Calculated properties

MACE-MPA-0 (machine-learned potential) gives TiP-type ZrAs an enthalpy of formation of -1.15 eV per atom.
vdW-DF-cx predicts that TiNbO4 (Cmmm) has an enthalpy of formation of -3.01 eV per atom.
MACE-MPA-0 (machine-learned potential) predicts that In4Al2B2Sb3As5 (Amm2) has an enthalpy of formation of 0.00 eV per atom.
PBE+D2 gives In2GaTe3 (P-3m1) (remark: doubtful: it includes the strain energy of another functional's geometry) an enthalpy of formation of -0.15 eV per atom.
PBEsol gives EuCd2As2 (P-3m1) an enthalpy of formation of -0.64 eV per atom.
SevenNet-l3i5 (machine-learned potential) predicts that LuSi2NbO8 (I-4m2) has an enthalpy of formation of -2.89 eV per atom.
LAK predicts that BiSbSeTe2 (Cm) (remark: doubtful: it includes the strain energy of another functional's geometry) has an enthalpy of formation of -0.10 eV per atom.
MACE-MPA-0 (machine-learned potential) gives OsRu3GeSn3 (P1) an enthalpy of formation of -0.02 eV per atom.
PBE gives TiNbAlC (P-3m1) (remark: doubtful: it includes the strain energy of another functional's geometry) an enthalpy of formation of -0.67 eV per atom.
r2SCAN+rVV10 predicts that Mg2Ir5CoB2 (P4/mbm) (remark: doubtful: it includes the strain energy of another functional's geometry) has an enthalpy of formation of -0.41 eV per atom.
r²SCAN predicts that Li4Ta3NbO12 (R3) has an enthalpy of formation of -2.95 eV per atom.
SevenNet-0 (machine-learned potential) gives In2Al2S5O (C2) an enthalpy of formation of -0.93 eV per atom.
PBE predicts that ordered In0.8Ga0.2As (Imm2) has an enthalpy of formation of -0.25 eV per atom.
PBEsol gives Hg2Mg5ZnS4Se4 (Imm2) an enthalpy of formation of -0.94 eV per atom.
LDA gives Fe2Ni3 (Immm) (remark: doubtful: it includes the strain energy of another functional's geometry) an enthalpy of formation of 0.01 eV per atom.
vdW-DF-cx predicts that WO2 (P21/c) (remark: doubtful: it includes the strain energy of another functional's geometry) has an enthalpy of formation of -1.86 eV per atom. Experimentally, WO2 (P21/c) has a formation enthalpy of -587 kJ/mol, or -2.03 eV/atom.